DFT results

[PBEsol] Mn5Ga2Ge (space group I-4m2), +2% biaxial strain in the (001) plane (remark: not the ground state; doubtful: the cells may be in different spin or electronic states, so their differences needn't come from the stated change): N(E) within ~0.4 eV of EF = 0.683 states/eV per atom, maximum atom-resolved spin moment = 2.842 μB, E(ε) − E(0) = -93.52 meV atom⁻¹, mean in-plane normal stress in the tension-positive convention = 2.284 GPa